DFT results

dissociative electron attachment to gas-phase AsOCl₂ yielding O⁻ and AsCl₂ by ωB97M-V//ωB97X-D3(BJ) (remark: not checked against measurements) => reaction threshold energy from thermochemistry at 0 K 1.73 eV
amorphous-phase In₂O₃, O atom (neighbours In at 2.07 Å (which has 6 O), In at 2.09 Å (5 O), In at 2.11 Å (5 O); 2.71 Å from the defect) at interstitial H (charge -1; as H on metal; nearest metals In at 2.0 Å, In at 2.0 Å, In at 2.6 Å, In at 2.8 Å and In at 3.4 Å) by r2SCAN ΔSCF (remark: not checked against measurements; a learned potential made the glass; usually not the lowest form at this charge; without the cell's charged background, about 0.2 eV higher per unit of positive charge) => O 1s binding energy relative to the average for oxygen in the defect-free film -0.85 eV